Computed values

MnFeB$_2$ (manganese iron boride) in Imm2 by HSE06 hybrid DFT (remark: doubtful: a missing or small moment may come from starting with too little spin, or none) -> lowest zone-centre optic mode frequency (negative when imaginary) 275.7 cm^-1
FeGa$_2$Te$_4$ (iron gallium telluride) in P$\bar{4}$2m by MACE-MPA-0 (machine-learned potential) (remark: not the ground state) -> formation energy from the elements -0.21 eV per atom
Ba$_2$MgS$_2$Cl$_2$ in I4/mmm by GW (G0W0@HSE06) -> theoretical energy gap 4.30 eV
Sr-Ba-Al compound Sr$_2$BaAl in P4mm by vdW-DF -> lowest zone-centre optic mode frequency (negative when imaginary) 56.78 cm^-1
ordered Mg$_{0.75}$Zn$_{0.25}$Se$_{0.5}$Te$_{0.5}$ in Amm2 by HISS -> conduction-band effective mass 0.20 m₀
BaRu$_2$Sb$_2$ (barium ruthenium antimonide) in I4/mmm by DFT (PBEsol) -> density of states within about 0.2 eV of the Fermi energy 0.389 states/eV per atom, intraband plasma frequency ω$_p$ (isotropic average) 2.958 eV, in-plane Drude plasma frequency 2.510 eV, ω$_p$ ∥ c 3.695 eV, ⟨ρλ⟩ (orientational average) 29.79 10⁻¹⁶ Ω m², resistivity–mean free path product in the basal plane 36.23 10⁻¹⁶ Ω m²
Hf$_4$Al$_2$CB in P$\bar{3}$m1 by r2SCAN+rVV10 -> theoretical energy gap 0.00 eV
Ni-Al compound Ni$_7$Al in I4/mmm, +1.5% biaxial strain in the (100) plane by MS-B86bl -> theoretical energy gap 0.00 eV
Mg-Cu compound MgCu in P4/mmm by r2SCAN meta-GGA -> mean atomic volume 15.2 Å^3/atom
ordered Sn$_{0.25}$Ge$_{0.125}$Si$_{0.625}$ in P$\bar{4}$2m by DFT-LDA -> mean atomic volume 23.4 Å^3/atom
Ca-Ta-Ir-Al compound CaTaIr$_2$Al in I$\bar{4}$m2 by SOGGA11 -> formation energy from the elements -0.78 eV per atom
La2Au2Zn4InGa in C222 by HSE06 hybrid DFT -> density of states within about 0.4 eV of the Fermi energy 0.521 states/eV per atom
CaTiN$_2$ (calcium titanium nitride) in P4/nmm by DSH -> theoretical energy gap 2.47 eV
fluorite-type CoSi2 in Fm-3m by DFT (PBEsol) -> density of states within about 0.4 eV of the Fermi energy 0.324 states/eV per atom, Hill shear modulus 81.81 GPa, E$_{VRH}$ 215.4 GPa, elastic stiffness coefficient c$_{11}$ 274.2 GPa, elastic stiffness coefficient c$_{12}$ 156.6 GPa, elastic stiffness coefficient c$_{44}$ 102.0 GPa; vs lab value: Young's modulus = 160 GPa, C11 = 225 GPa (single crystal, 298 K, ultrasonic), C12 = 138 GPa (single crystal, 298 K, ultrasonic), C44 = 84 GPa (single crystal, 298 K, ultrasonic)
Pt-Zn-Sn compound Pt$_2$Zn$_2$Sn in P$\bar{3}$m1 by r2SCAN+SOC -> mean atomic volume 17.7 Å^3/atom
Ba$_2$CaMgZn$_2$Se$_6$ in C2/m by DFT (PBEsol) -> theoretical energy gap 1.77 eV
Ti-Ga-Al compound TiGaAl in P4/nmm by vdW-DF-cx -> formation energy from the elements -0.36 eV per atom
Cr-Co compound CrCo$_4$ in I4/m by PBEsol+SOC (remark: doubtful) -> total magnetic moment per atom 0.78 μB per atom
CuAlCl4 in I-4 by HSE06 hybrid DFT (remark: without LO-TO splitting) -> highest-frequency Γ mode without LO–TO splitting 478 cm^-1
BePb4SSe4 in R3m by HSE06 hybrid DFT -> mean atomic volume 32.6 Å^3/atom
Cs$_2$NaAlF$_6$ (cesium sodium aluminum fluoride) in Fm$\bar{3}$m by r2SCAN meta-GGA -> D$_{calc}$ 4.491 g/cm³, mean nearest-neighbor separation 2.143 Å, length of lattice vector a 8.598 Å, average nearest-neighbor distance at the 6-coordinate Al site 1.837 Å; vs lab value: a = 8.628 Å (cubic elpasolite, high-pressure form)
ordered Hg$_{0.75}$Cd$_{0.25}$S$_{0.5}$Se$_{0.5}$ in Cmm2 by B1WC -> mean atomic volume 26.7 Å^3/atom
CaPdO$_3$ (calcium palladium oxide) in C2/m by MACE-MPA-0 (machine-learned potential) -> lowest zone-centre optic mode frequency (negative when imaginary) -106.7 cm^-1
Y-Pt-Zn compound Y$_3$PtZn$_2$ in P$\bar{3}$m1 by PET-OMat-S (machine-learned potential) (remark: without LO-TO splitting) -> highest-frequency Γ mode without LO–TO splitting 166 cm^-1
Gd6TeO12 in R-3 by HSE06 hybrid DFT -> elastic stiffness coefficient c$_{33}$ 248.6 GPa, elastic stiffness coefficient c$_{44}$ 74.31 GPa, maximum atom-resolved spin moment 6.917 μB, ν$_{VRH}$ 0.294, isotropic aggregate V$_P$ 5.559 km s⁻¹, v$_t$ (polycrystal) 3.002 km s⁻¹
Sr$_2$CAs$_2$BrI in Cm by r2SCAN meta-GGA -> mean atomic volume 32.9 Å^3/atom
Al-In compound Al$_8$In in I4/mmm by WC (remark: doubtful) -> density of states within about 0.2 eV of the Fermi energy 0.386 states/eV per atom
Ca-Y-Ag-In compound CaYAgIn in F$\bar{4}$3m by DFT (PBEsol) (remark: without LO-TO splitting) -> highest-frequency Γ mode without LO–TO splitting 187 cm^-1
CdSiBr$_6$ in R$\bar{3}$ by r2SCAN meta-GGA -> static dielectric constant 16.3
Hf-Sn compound Hf$_2$Sn in I4/mmm by DFT (PBEsol) -> bulk modulus B$_0$ 121 GPa
ordered YFe$_2$Si$_{1.5}$Ge$_{0.5}$ in Amm2 by r2SCAN meta-GGA -> formation energy from the elements -0.45 eV per atom
Hf-Cu-Ni-Al compound Hf$_2$CuNi$_3$Al$_2$ in P$\bar{4}$m2 by PET-OMat-S (machine-learned potential) -> bulk modulus B$_0$ 153 GPa